| compound | symmetry | case | functional | remark | result |
|---|---|---|---|---|---|
| tetragonal TaW6Al | P4/mmm, No. 123 | - | GGA-PBEsol | - | density of states within about 0.4 eV of the Fermi level 0.695 states/eV per atom |
| tetragonal Pt9Pd2Au | P4/mmm, No. 123 | neutral point defect Pd_Pt (site 1 of 4), 24-atom host supercell | SCAN+rVV10 | - | density of states within about 0.4 eV of the Fermi level 1.389 states/eV per atom |
| tetragonal Mg2YSnN | P4/mmm, No. 123 | neutral point defect V_Sn, 30-atom host supercell | GGA-PBEsol | - | density of states within about 0.4 eV of the Fermi level 0.203 states/eV per atom |
| tetragonal LaY2Pd9 | P4/mmm, No. 123 | neutral point defect V_Pd (site 1 of 4), 24-atom host supercell | HISS | - | density of states within about 0.4 eV of the Fermi level 0.225 states/eV per atom |
| Ti2IrCo2PtAl2 | P-4m2 | - | r²SCAN | doubtful: the average over energy may be far from the value at the Fermi level itself, and can even change the other way | density of states within about 0.4 eV of the Fermi level 0.297 states/eV per atom |
| rhombohedral Sc3Ti5N8 | R-3m, No. 166 | - | MS0 | - | density of states within about 0.4 eV of the Fermi level 0.329 states/eV per atom |
| tetragonal Au12Ag3Zn | P4/mmm, No. 123 | neutral point defect V_Au (site 1 of 5), 32-atom host supercell | r²SCAN | - | density of states within about 0.4 eV of the Fermi level 0.280 states/eV per atom |
| rhombohedral Hf4TiV2N7 | R3m, No. 160 | point defect Nb_Hf (site 4 of 4), 25% Nb doping | LDA | not the ground state; doubtful | density of states within about 0.4 eV of the Fermi level 0.494 states/eV per atom |
| tetragonal Sn4BiTe5 | I4/m, No. 87 | - | r²SCAN | - | density of states within about 0.4 eV of the Fermi level 0.415 states/eV per atom |
| cubic CuAl7 | Fm-3m, No. 225 | point defect Ag_Cu, 12.5% Ag doping | MGGAC | doubtful: the k-mesh, or the interpolation on it, may be too coarse | density of states within about 0.4 eV of the Fermi level 0.293 states/eV per atom |
| tetragonal Sr6NbO8 | I4/mmm, No. 139 | - | optB88-vdW | - | density of states within about 0.4 eV of the Fermi level 0.427 states/eV per atom |
| cubic Cu6BiO8 | Fm-3m, No. 225 | - | HSE12s | - | density of states within about 0.4 eV of the Fermi level 0.473 states/eV per atom |
| monoclinic Ti7CuAl6 | P2/m, No. 10 | point defect Mg_Ti (site 2 of 4), 1-in-14 replacement | LDA | - | density of states within about 0.4 eV of the Fermi level 0.887 states/eV per atom |
| trigonal Co2AlSi2 | P-3m1, No. 164 | point defect Cu_Co, 1-in-12 replacement | vdW-DF2 | - | density of states within about 0.4 eV of the Fermi level 0.324 states/eV per atom |
| tetragonal Pd5ZnP | P4/mmm, No. 123 | neutral point defect Pd_i, 28-atom host supercell | r²SCAN | - | density of states within about 0.4 eV of the Fermi level 0.374 states/eV per atom |
| Ca4Cu3AgCo2O4S4 | C222 | - | BEEF-vdW | - | density of states within about 0.4 eV of the Fermi level 0.392 states/eV per atom; spin polarisation near the Fermi level -77.18 % |
| Ti4AuZnC2 | P-6m2 | Al substituting for Zn, 1 in 4 | r2SCAN+SOC | - | density of states within about 0.4 eV of the Fermi level 0.611 states/eV per atom |
| orthorhombic Zr3SiC | Cmcm, No. 63 | point defect As_Si, 16.7% As doping | GGA-PBEsol | - | density of states within about 0.4 eV of the Fermi level 0.607 states/eV per atom |
| trigonal Pt2Ni2Cu2Al9 | P-3m1, No. 164 | point defect Ga_Al (next to 6 Ni), 1-in-27 replacement | HSE06 | - | density of states within about 0.4 eV of the Fermi level 0.172 states/eV per atom |
| TaFe4Zn | F-43m | - | GAM | - | density of states within about 0.4 eV of the Fermi level 0.880 states/eV per atom; spin polarisation near the Fermi level -36.21 %; largest spin moment on one atom 2.323 μB |
| orthorhombic V13W3 | Amm2, No. 38 | point defect Ti_W (next to 12 V and 2 W), 1-in-6 replacement | r2SCAN+SOC | - | density of states within about 0.4 eV of the Fermi level 1.401 states/eV per atom |
| Cu7BiO12 | Im-3 | neutral Cu vacancy (6-fold site), 40-atom cell | GGA-PBEsol | - | density of states within about 0.4 eV of the Fermi level 0.599 states/eV per atom |
| Mo2WPt6CuNi2 | Cmmm | - | GGA-PBEsol | - | density of states within about 0.4 eV of the Fermi level 0.964 states/eV per atom; energy of mixing from Mo2WPt6Cu3 and Mo2WPt6Ni3 in the Cmmm structure 7.134 meV/atom |
| orthorhombic NbPd2 | Immm, No. 71 | point defect Bi_Nb, 1-in-9 replacement | r2SCAN+SOC | - | density of states within about 0.4 eV of the Fermi level 0.651 states/eV per atom |